Computed values

Cu_3 on clean TiN(100) (lowest-energy structure found, unreacted with the surface) was studied in r2SCAN+rVV10 (remark: this method missed its lab check), where its E_b/n relative to isolated adatoms (positive = attractive) equals 0.71 eV, its E_(N−1) + E_1 − E_N (adsorbed clusters and isolated adatom) equals 1.00 eV, its formation energy per metal atom (reference: bulk metal) equals 1.47 eV and its per-atom atomization energy of the supported cluster, to free atoms and the bare surface equals 2.66 eV.
A surface Al atom (bonded to 3 N, and to S of the adsorbate; 0.1 Å below the adsorbate-free surface's top heavy atom) beside intact adsorbed EtSH on clean AlN(10-10) (surface coverage 1.08 nm⁻²) was studied in PBEsol ΔSCF on r2SCAN+rVV10 geometries (remark: its lab check passed, but had no case like this; its calibration, in a metal, may not carry over; at best metastable, as a reacted form is lower), where its Al 2p3/2 binding energy (referenced to the vacuum level of the adsorbate-free surface, calibrated to one measured line) equals 77.86 eV.
N_{O} in IGZO [P2/m] (ordered cations, at the O site with nearest neighbours 3 In + 1 Zn (d_avg = 2.12 Å), spin moment 0 μB in the +5 charge state and 1 μB in the +4 charge state) was studied in r²SCAN (remark: it has rearranged away from the named sites; a lower electronic state was found; an unsure charge correction; one charge would lose its carrier to a band; such energies were too low in their lab check), where its vertical emission energy for recombination of a conduction band electron with the defect in charge state +5 equals 1.14 eV and its vertical optical ionization energy, hole to the valence band, initial charge state +5 equals 0.65 eV.
Ru_Mo in the outermost atomic layer of Mo(111) was studied in rev-vdW-DF2 (remark: this method missed its lab check on pure metals), where its E_f(Ru_Mo) with respect to solid Ru and Mo equals -0.18 eV and its E_segr from a like site at 5.2 Å depth to this site (negative if exothermic) equals -0.73 eV.
Within r2SCAN-D4//ωB97X-D3(BJ), the gas-phase dissociation Mo(C2H4)(CO)2 → Mo(C2H4)(CO) + CO (remark: not checked against measurements; a ground state's spin is unsure) is found to have a bond dissociation energy D_0 of 2.29 eV.
V_{Si} in β-silicon nitride (charge -1, spin 1/2, about C1 symmetry, nucleus: N with 2 Si at 1.69 Å, with the most spin) was studied in HSE06, where its smallest-magnitude principal value of the ¹⁴N hyperfine tensor equals -3.21 MHz, its principal component of A(¹⁴N) with the second-largest magnitude equals -4.57 MHz, its largest-magnitude principal value of the ¹⁴N hyperfine tensor equals 107 MHz and its core polarisation term of the ¹⁴N isotropic HFCC equals -36.5 MHz.
Within r²SCAN, Ga migration along the Σ5 (210)[001] symmetric tilt grain boundary in fcc Al (remark: this method missed its lab check) is found to have a migration energy of the Ga–vacancy pair on Al sites along [001] of 0.47 eV, a migration energy of the Ga–vacancy pair on Al sites along [1-20] of 0.53 eV and an E_m(Ga_i) along [001], interstitial or interstitialcy of 0.50 eV.
Within harmonic transition-state theory on optB88-vdW//rev-vdW-DF2, H2O(ad) + O(ad) → 2 OH(ad) on (0001)-oriented Ru (remark: the same calculation in rev-vdW-DF2 missed its lab check on barriers) is found to have a lg(k_f/s⁻¹) at 200 °C, site-normalised, unit coverages of 7.3, a lg(k_f/s⁻¹) at 300 °C, site-normalised, unit coverages of 8.0, a lg(k_f/s⁻¹) at 400 °C, site-normalised, unit coverages of 8.6 and a 300 °C reverse rate constant per site at unit coverages, log10(k/s⁻¹) of 10.4.
gas-phase GaH(NH2)⁺ production via e⁻ + GaH(NH2)2 → GaH(NH2)⁺ + NH2 + 2e⁻ was studied in PBE0-D3(BJ)//ωB97X-D3(BJ) (remark: not checked against measurements), where its thermodynamic threshold (T = 0 K) equals 10.56 eV.
Within detailed balance with unit sticking on r2SCAN+rVV10//rev-vdW-DF2, MoF6(ads) on Si-terminated MoSi2(112), tetragonal phase (remark: the same calculation in rev-vdW-DF2 missed its lab check on binding energies) is found to have a base-10 logarithm of the desorption rate constant in s⁻¹ at 200 °C of -18.1, a base-10 logarithm of the desorption rate constant in s⁻¹ at 300 °C of -12.4 and a base-10 logarithm of the desorption rate constant in s⁻¹ at 400 °C of -8.4.
Within r2SCAN+rVV10, the reaction Si-O + HF → Si-F + H-O of one molecule with one Si-O bond in amorphous MgSiO3 (at one 1.59 Å bond picked for a low transition state, with the attacked Si bonded to 4 O, and the leaving O to 1 Si and 2 Mg at angles of 90° and 135° to the bond, at the transition state) (remark: a learned potential made the glass; other bonds change too; the highest of 2 saddles; the attacked bond doesn't fully break) is found to have a Bader charge on Si at the site of attack of 3.22 e, an atoms-in-molecules (AIM) net charge of the leaving oxygen of -1.53 e, a Bader effective charge of the F atom originating from the molecule of -0.85 e and a transferred-H Bader charge of 0.67 e.
Within optB88-vdW//rev-vdW-DF2, C2 adsorbed on the Si-terminated TiSi(210) surface (b < c < a) (remark: the same calculation in rev-vdW-DF2 missed its lab check) is found to have a formation energy relative to CH4(g) and H2(g) of 3.48 eV.